{"formula": "HgMgS2", "sg": "P-4m2, #115", "case": "-3.6% (001) biaxial strain, out-of-plane dimension fixed", "xc": "PBE", "computed energy band gap [eV]": 1.23}
{"formula": "Cr2SSe", "sg": "P4mm, #99", "xc": "rev-vdW-DF2", "remark": "doubtful", "net magnetization [μ_B/atom]": 0.16}
{"formula": "2H-carborundum", "sg": "P6_3mc, #186", "case": "initially wurtzite", "xc": "PBEsol", "E_f [eV/atom]": -0.27, "experiment": "SiC (β, F-43m): formation enthalpy -0.3466 eV/atom (298 K)"}
{"formula": "HINaRb", "sg": "P4mm, #99", "xc": "revPBE", "computed smallest direct gap [eV]": 3.730}
{"formula": "Cr2MoN4Zr", "sg": "P-3m1, #164", "case": "25% unlike-species pairs, P3m1 ordering", "xc": "PBEsol", "remark": "doubtful: the run may have ended in a false, metastable or unconverged electronic or spin state", "theoretical density [g cm⁻³]": 7.718, "nearest-neighbor distance averaged over all atoms [Å]": 2.071}
{"formula": "PtS4Zr", "case": "nanosheet, +1% in-plane uniaxial strain perpendicular to the shortest lattice vector", "xc": "HSE06@PBE", "computed smallest direct gap [eV]": 2.005}
{"formula": "Cd2O5Zn3", "sg": "I-4m2, #119", "xc": "PBE", "remark": "doubtful: the gap is so narrow that the bands may be crossed or inverted", "computed energy band gap [eV]": 0.10, "experiment": "Cd0.4Zn0.6O (alloy, wurtzite, P63mc): optical gap 2.95 eV (direct, electrodeposited polycrystalline film, optical transmission)"}
{"formula": "Ba2F2GaO4Sc", "sg": "I4/mmm, #139", "xc": "WC", "remark": "doubtful", "direction-averaged hole mass mh (harmonic mean) [m_0]": 1.082}
{"formula": "NbSi4Ti2V", "sg": "Pmm2, #25", "xc": "revPBE", "N(E) within ~0.2 eV of EF [states/eV per atom]": 0.623}
{"formula": "AlBaGa", "sg": "P-6m2, #187", "xc": "PBEsol", "C13 [GPa]": 17.11, "C33 [GPa]": 64.48, "C44 [GPa]": 24.81, "isotropic Poisson ratio (VRH)": 0.235, "longitudinal sound velocity vl (polycrystalline) [km/s]": 4.058, "isotropic aggregate VS [km/s]": 2.388}
{"formula": "Li4AsCl", "sg": "R-3m", "xc": "PBE", "E_f [eV/atom]": -0.97}
{"formula": "CdLiPtSn", "sg": "F-43m, #216", "xc": "PBEsol", "mean atomic volume [Å³ per atom]": 17.2}
{"formula": "CoMnNi2", "sg": "Pmmm, #47", "case": "uniaxially strained by +1.5% along [010]", "xc": "PBEsol", "net magnetization [μ_B/atom]": 1.47}
{"formula": "delta-hafnium(III) nitride", "xc": "PBEsol", "N(E) within ~0.2 eV of EF [states/eV per atom]": 0.298}
{"formula": "Cd3HgTe4", "sg": "P-43m, #215", "case": "ε_biax = +2% in the (001) plane", "xc": "BLYP", "mean atomic volume [Å³ per atom]": 39.5}
{"formula": "Ge2Sc2Te5", "sg": "R3m, #160", "case": "under 1 GPa", "xc": "rev-vdW-DF2", "computed energy band gap [eV]": 0.00}